When Cs<sub>3</sub>PdBr<sub>5</sub> (P4/mbm) is calculated with r²SCAN+rVV10, the bulk modulus B is 14 GPa.
We ran r2SCAN on Gd(OH)<sub>2</sub>Cl (P2<sub>1</sub>/m) and found that its bulk modulus B is 55 GPa.
We ran r²SCAN+rVV10 on ordered Mg<sub>0.2</sub>Zn<sub>0.8</sub>Se (P3m1) and found that its bulk modulus B is 63 GPa.
We ran r²SCAN+rVV10 on Cd8Te7S (F-43m) and found that its bulk modulus B is 44 GPa.